First-principles data

Q: What does PBEsol give for m-Hf0.75Zr0.25O2 (P21/c) (fully relaxed, single Hf24Zr8O64 SQS)?
A: The shortest edge of the pseudocubic cell is 5.106 Å, the middle edge of the pseudocubic cell is 5.183 Å and the longest edge of the pseudocubic cell is 5.280 Å.